According to DFT (PBEsol), Mo replacing Ge in A15 V3Ge in Pm-3n (on 1 of 8 sublattice sites) has a mean density of states in a window of roughly ±0.4 eV centred on EF of 1.134 states/eV per atom.
According to r2SCAN meta-GGA, Zn replacing Au in Ga2AuPd2 in P4/mbm (on 1 of 6 sublattice sites) (remark: doubtful) has a mean density of states in a window of roughly ±0.4 eV centred on EF of 0.252 states/eV per atom.
According to WC, Mo substituting for Zr in Zr2Rh2Au in P4/mbm (1 in 12) has a mean density of states in a window of roughly ±0.4 eV centred on EF of 0.717 states/eV per atom.
At the r²SCAN+D3(BJ)-ATM level, neutral interstitial Se in Re2Mo2S7Se in Pm (24 atoms per supercell) (remark: doubtful: the cells may differ in a second way, such as a distortion that only some of them made, so their differences needn't come from the stated change) shows a mean density of states in a window of roughly ±0.4 eV centred on EF of 0.332 states/eV per atom.